Simulation summary

Formula & Symmetry & Case & Method & Result & measured \\
\hline
perovskite O$_3$ScY & - & substitutional Au on the Sc site, 1 out of 8 & B3LYP & calculated largest E$_g$ near the Fermi energy 2.363 eV; calculated occupied-unoccupied gap 1.881 eV; total spin moment per cell 2 μB; maximum local spin moment 0.922 μB & O3ScY (phase not stated): band gap 5.8 eV (film, co-sputtered on Ge) \\
La4LuScO9 & Cm & Se substituting for O (site 7 of 9), 1 in 18 & RS-DDH & calculated largest E$_g$ near the Fermi energy 4.748 eV; calculated occupied-unoccupied gap 4.748 eV & - \\
ordered In$_{0.6}$Ga$_{0.2}$Al$_{0.2}$Sb & Imm2 & neutral missing Sb atom (site 4 of 5), supercell of 30 atoms & r²SCAN+D3(BJ) & calculated largest E$_g$ near the Fermi energy 0.302 eV; calculated occupied-unoccupied gap 0.000 eV & - \\
Ca$_2$O$_4$Ti & Fddd & - & r²SCAN+rVV10 & calculated largest E$_g$ near the Fermi energy 4.158 eV; calculated occupied-unoccupied gap 4.158 eV & - \\